DFT (r2SCAN) run on Ta4VMn5 (space group P4/mmm), +2% biaxial strain in the (001) plane finished: lattice parameter a = 3.072 Å, unit cell dimension c = 14.90 Å, crystallographic density D_x = 12.39 g/cc, mean nearest-neighbour distance = 2.627 Å, shortest Ta nearest-neighbour distance = 2.646 Å, longest Ta bond length in the first coordination shell = 3.072 Å
rVV10 run on triclinic C9H9NO2 (space group P-1), ε_biax = +1.2% in the (001) plane finished: calculated smallest valence-to-conduction band gap at the same k-point = 2.755 eV
DFT (r2SCAN) run on La3TiSb5 (space group P63/mcm), -3% uniaxial strain along [11-20] finished: volume per atom = 28 Å³ per atom
DFT (LDA) run on monoclinic AgGaSeSO8 (space group C2/m), C2/m ordering, 100% unlike pairs (remark: doubtful: it includes the strain energy of another functional's geometry) finished: relative energy E_rel (reference: Cm ordering) = -1.572 meV atom⁻¹
DFT (PBEsol) run on rhombohedral Mg4Hg3S6Se (space group R3m) finished: volume per atom = 24 Å³ per atom
SevenNet-0 (machine-learned potential) run on tetragonal Mn7Pt (space group P4/mmm) (remark: not the ground state) finished: volume per atom = 11 Å³ per atom
DFT (LDA) run on CoAg (space group R-3m), at 8 GPa finished: density of states within about 0.2 eV of the Fermi energy = 1.193 states/eV per atom, Fermi-surface average of v_F = 3.107 10⁵ m/s, near-E_F spin polarization = -74.13 %, largest single-site spin moment (m_max) = 1.632 Bohr magnetons, E_MAE (easy axis > 0) = -0.097 meV atom⁻¹, magnetocrystalline anisotropy constant K (K > 0 for an easy axis) = -1.181 MJ/m³
PET-OMat-S (machine-learned potential) run on monoclinic Pb4PSbBr2 (space group P2/m) finished: bulk modulus = 33 GPa
DFT (r2SCAN) run on monoclinic GaAlNSb (space group Cm), Cm ordering, 50% unlike pairs finished: volume per atom = 18 Å³ per atom
DFT (r2SCAN) run on orthorhombic InGa4AlP6 (space group Pmm2), uniaxially strained by +3% along [001] finished: volume per atom = 21 Å³ per atom
DFT (r2SCAN) run on orthorhombic CdHg3STe3 (space group Amm2) finished: volume per atom = 33 Å³ per atom
PET-OMat-S (machine-learned potential) run on rhombohedral Ti3Te4 (space group R-3) finished: volume per atom = 29 Å³ per atom